Relaxed structures from a DFT study of Al on In's site next to Zn on In's site in In2O3 (Ia-3); on the In site with 6 O at a mean 2.18 Å and the In site with 6 O at a mean 2.19 Å

They can include metastable forms, forms that only their symmetry keeps from distorting, and reference structures, such as a clean host or a free molecule. Many lattices were held, and may come from another functional. Learned potentials proposed many of the starting structures, and made any amorphous part.

A supercell with the defect (1 Al, 62 In, 96 O and 1 Zn atoms, net moment 1 μB), relaxed in HSE06:
160
Lattice="0 -10.157 -10.157 0 -10.157 10.157 -10.157 0 10.157" pbc="T T T"
In -2.16 -10.177 -7.648
O -0.969 -11.581 -6.45
O -1.415 -8.815 -6.084
In -2.542 -12.358 -5.082
In -0.008 -10.159 -5.077
O -1.418 -13.902 -4.109
O -3.629 -8.814 -4.117
O -4.115 -11.577 -3.736
O -1.349 -11.135 -3.667
O -0.966 -6.497 -3.741
In -0.003 -12.707 -2.885
In -2.188 -15.264 -2.534
In -2.889 -10.157 -2.545
In -2.193 -5.076 -2.548
In -0.007 -17.896 -2.151
In -5.127 -12.671 -2.197
In 0.001 -7.611 -2.192
O -3.737 -14.26 -1.429
O -6.56 -11.099 -1.446
O -1.348 -9.182 -1.422
O -4.108 -8.737 -1.351
O -0.922 -3.614 -1.358
O -0.967 -13.843 -1.346
O -1.414 -16.633 -0.968
O -3.707 -11.499 -0.975
O -1.416 -6.402 -0.971
In 0 -15.264 -0.006
In -2.55 -13.042 -0.012
In -7.628 -12.273 0.005
In -0.001 -10.155 0
In -5.115 -10.14 -0.03
In -2.54 -7.96 -0.001
In -5.079 -5.085 0
In -2.509 -2.842 -0.008
Al -0.044 -20.244 0.071
O -1.305 -1.251 0.847
O -3.648 -16.588 0.965
O -1.431 -11.501 0.96
O -6.493 -8.809 0.968
O -3.646 -6.413 0.97
O -0.843 -18.999 1.29
O -4.116 -13.807 1.339
O -6.072 -11.558 1.344
O -8.886 -10.982 1.322
O -0.962 -8.728 1.345
O -4.095 -3.643 1.337
O -1.347 -14.268 1.409
O -3.736 -9.186 1.41
O -6.428 -6.063 1.413
O -1.336 -4.056 1.408
In -0.005 -12.699 2.19
In -5.074 -7.612 2.194
In -2.884 -15.234 2.533
In -7.3 -10.141 2.524
In -2.188 -10.147 2.542
In -2.872 -5.063 2.534
In -5.086 -12.687 2.879
In -10.141 -7.644 2.863
In -5.081 -2.539 2.883
O -1.336 -16.218 3.639
O -3.723 -0.973 3.644
O -4.104 -16.649 3.732
O -6.42 -14.258 3.655
O -9.186 -13.8 3.721
O -0.955 -11.566 3.738
O -3.737 -11.118 3.652
O -8.808 -9.194 3.68
O -6.051 -8.734 3.731
O -4.098 -6.497 3.733
O -1.338 -6.039 3.654
O -6.423 -4.102 3.66
O -3.659 -13.884 4.098
O -6.511 -11.493 4.098
O -1.404 -8.811 4.116
O -8.73 -6.429 4.099
O -3.658 -3.736 4.107
In -5.073 -20.304 5.072
In -2.532 -17.431 5.065
In -5.075 -15.227 5.079
In -7.618 -13.043 5.08
In -2.547 -12.337 5.064
In -5.079 -10.154 5.081
In -7.614 -7.962 5.083
In -2.532 -7.276 5.083
In -5.08 -5.082 5.074
In -7.622 -2.863 5.099
O -6.496 -16.565 6.044
O -1.432 -13.893 6.032
O -8.744 -11.507 6.049
O -3.646 -8.821 6.063
O -6.497 -6.423 6.053
O -6.054 -13.815 6.424
O -4.107 -11.578 6.429
O -9.192 -8.738 6.428
O -0.963 -6.538 6.443
O -6.055 -3.659 6.421
O -6.391 -19.328 6.483
O -3.731 -16.206 6.495
O -8.812 -14.279 6.511
O -1.358 -11.115 6.48
O -6.423 -9.186 6.505
O -3.735 -6.052 6.499
O -8.823 -4.113 6.497
In -0.024 -12.681 7.212
In -5.08 -17.777 7.263
In -5.07 -7.619 7.277
In -7.279 -15.265 7.626
In -7.968 -10.159 7.618
In -2.866 -10.17 7.65
In -7.273 -5.072 7.617
In -5.081 -12.704 7.962
O -8.812 -16.297 8.737
O -3.71 -14.258 8.741
O -6.43 -11.131 8.737
O -8.811 -6.04 8.741
O -6.059 -16.681 8.821
O -9.197 -11.579 8.811
O -4.091 -8.739 8.816
O -6.047 -6.491 8.811
O -1.311 -9.329 8.879
O -9.515 -1.343 9.001
O -6.5 -13.904 9.185
O -3.678 -11.508 9.198
O -8.737 -8.806 9.192
O -6.52 -3.706 9.19
O -8.904 -19.147 9.355
In -5.079 -5.069 10.149
In -7.661 -17.507 10.152
In -7.62 -12.355 10.156
In -5.083 -10.153 10.156
In -2.511 -8.004 10.176
In -7.615 -7.263 10.158
In -10.147 -5.054 10.155
O -8.742 -13.9 11.117
O -6.487 -8.805 11.12
O -8.726 -3.673 11.111
O -9.189 -16.66 11.503
O -6.052 -11.573 11.501
O -9.188 -6.468 11.504
O -8.814 -11.127 11.575
O -3.702 -9.191 11.581
O -6.424 -6.036 11.573
In -5.071 -7.61 12.347
In -10.126 -2.481 12.311
In -7.953 -15.236 12.69
In -7.271 -10.152 12.696
In -7.963 -5.062 12.698
In -10.149 -7.614 13.049
O -8.805 -9.188 13.829
O -9.182 -13.807 13.893
O -6.042 -8.732 13.875
O -6.507 -11.495 14.269
O -8.73 -6.423 14.268
In -10.152 -15.244 15.219
In -10.152 -5.092 15.245
In -10.123 -10.146 15.274
In -7.611 -7.968 15.258
O -8.723 -11.499 16.319
O -9.141 -8.755 16.625
Zn -7.85 -10.089 17.664
